First-principles data

- Co3Fe2Ni5 (P4/mmm): WC (remark: doubtful: it includes the strain energy of another functional's geometry) enthalpy of formation 0.1 eV atom⁻¹